Calculated properties

formula; space group; theory; remark; log moment slope with log volume; hydrostatic bulk modulus [GPa]
IrOF2; Pca2_1, #29; r2SCAN+rVV10; -; 0.35; 66.6
CoMnB3; Cmcm, #63; r2SCAN; -; 1.63; 242
WFe2Pt9; P4/mmm; r2SCAN; -; 0.29; 257
FeEr3Ge3; Cmcm, #63; r2SCAN; 4f moments left out; 0.52; 91.3